Calculated properties

Task: estimate the dielectric-dependent range-separated hybrid r2SCAN result for Se_S adjacent to V_S in the same S plane, free-standing 2H-WS$_2$ single layer.
Answer: most stable charge with Fermi level in mid gap 0.00 e, highest stable charge 0.00 e and lowest stable charge -1 e